When the aqueous cleavage of the Si-O bond of Si(OSiH3)2(O⁻)-OSiH3 (a cluster model of SiO2 in an alkali) by F⁻ (3 additional explicit water molecules, 1 M etchant, associative mechanism) is calculated with LC-ωPBE-D3(BJ)/SMD//B3LYP-D4 (remark: this method missed its lab check; a structure keeps a stray imaginary mode; continuum solvation is poor at so high a charge), the Gibbs energy barrier at 25 °C (largest rise from the reactants or any minimum reached first) is 84.8 kJ/mol and the log10 of the Eyring rate per bond in s⁻¹ (25 °C, 1 mol/L of etchant) is -2.1.